Q: What does r²SCAN + Landauer transport give for the Ag-doped (11$\bar{2}$4)[1$\bar{1}$00] symmetric tilt grain boundary in hcp Ru (solute in place of Ru, solute density per area 1.55 nm⁻²) (remark: this method missed its lab check on pure metals' clean boundaries; may not be converged)?
A: The Δγ$_{GB}$ (specific resistance change from the clean GB) is -0.061 fΩ m², the ASR (area-specific resistance) is 0.682 fΩ m², the 1 − T̄ (T̄ = mean electron transmission probability) is 54.6 % and the Landauer conductance per unit area is 0.8005 ×10¹⁵ S/m².